DFT results

Task: estimate the r2SCAN+rVV10 result for monoclinic ThKSb2Se6 (space group P21/c).
Answer: m_h* at 25° from [10−1] 0.40 mₑ, m_h* at 37° from [101] 1.0 mₑ and b-axis hole effective mass 2.1 mₑ

Q: What does r2SCAN+U give for monoclinic FeTi4P6O24 (space group C2)?
A: The E_above_hull is 0.0 meV atom⁻¹ and the ρ_calc is 3.05 g/cc.